DFT results

1. YSc<sub>2</sub>GaN<sub>4</sub> (R3m, no. 160), R3m ordering, 30% unlike pairs: PBE energy relative to the R3m order with 20% unlike pairs 3.086 meV/atom
2. YSc<sub>2</sub>Al<sub>2</sub>N<sub>5</sub> (R3m, no. 160), R3m ordering, 30% unlike pairs: PBEsol energy relative to the R3m order with 20% unlike pairs -3.995 meV/atom
3. Y<sub>2</sub>ScAlN<sub>4</sub> (R3m, no. 160), R3m ordering, 10% unlike pairs: PBE (remark: doubtful: it includes the strain energy of another functional's geometry) energy relative to the R3m order with 20% unlike pairs 12.47 meV/atom